Simulation summary

With MS-B86bl, we obtain for a (101̄0)-oriented Zr₃CoNi₂Al₃ surface in P6̄2m, #189 (11.7 Å film) an electron work function of 3.57 eV.

With DFT-PBEsol, we obtain for In_{Zn} in ordered Cd₀.₇₅Zn₀.₂₅S₀.₇₅Se₀.₂₅ in Amm2, #38 (1 in 4) a calculated maximum gap around the Fermi energy of 0.535 eV and a calculated electronic gap between occupied and empty levels of 0.000 eV.

Calculations on IrCuAl in I4mm, #107 with DFT-r2SCAN yield a volume per atom of 13.0 Å^3/atom.

With DFT-r2SCAN, we obtain for AgCuZnSnTe4 in I-4 an a-axis lattice constant of 6.274 angstrom and a c of 12.39 angstrom.

With DFT-r2SCAN, we obtain for Sb_{Si} (4-fold site) in Ca₂Rh₄AlSi₃ in C222, #21 (1 in 9) an a-axis lattice constant of 5.852 angstrom, a lattice parameter b of 5.845 angstrom, a c of 10.03 angstrom, a mean dopant-site bond length (CN = 4) of 2.638 angstrom and a lattice volume change on a per-atom basis of 1.955 %.

With mBEEF, we obtain for Y_{Ti} in half-Heusler TiPtGe in F4̄3m, #216 (1 in 8) (remark: doubtful: the moment doesn't fit the electron count, so bands are partly filled on this k-mesh) a net spin magnetic moment per cell of 0.737 μ_B and a largest local spin magnetic moment μ_spin of 0.094 μ_B.

With DFT-PBEsol, we obtain for Teᵢ⁰ in ordered Cd₀.₈Zn₀.₂Se₀.₈Te₀.₂ in Cm, #8 (30-atom cell, from the pure elements) an E_form of 1.81 eV.

With DFT-PBEsol, we obtain for a neutral O interstitial in Cs3AuO in P63/mmc (30-atom cell, from the pure elements) an E_form of -0.80 eV.